First-principles data

| formula | space group | case | functional | result |
|---|---|---|---|---|
| Bi4AsTe4Br | C2/m | - | PBE+D3(BJ) | average nearest-neighbor distance around Te (CN = 3) 3.060 Å |
| Hf2CO | R-3m | - | DFT-PBEsol | average DOS within approximately ±0.2 eV of the Fermi level 0.262 states/eV per atom; average Fermi velocity 7.249 10⁵ m/s; polycrystalline shear modulus in the Voigt-Reuss-Hill approximation 121.5 GPa; isotropic Young's modulus in the Voigt–Reuss–Hill (VRH) scheme 308.8 GPa; C11 400.8 GPa; C12 148.2 GPa |
| In2GaAl2P5 | R3m | (11-20) surface, 4.0 Å film | DFT-r2SCAN | nearest-neighbor distance averaged over all atoms 2.331 Å; slab thickness between the outermost nuclei 2.668 Å; shortest interatomic distance 2.277 Å |
| ruthenium diboride | - | (100) slab, roughly 7 Å in thickness, outermost Ru sites occupied by Co | DFT-PBEsol | nearest-neighbor distance averaged over all atoms 1.852 Å; thickness excluding van der Waals radii 5.492 Å; minimum distance d_min from a substitution site to any atom in the rest of the slab 1.963 Å |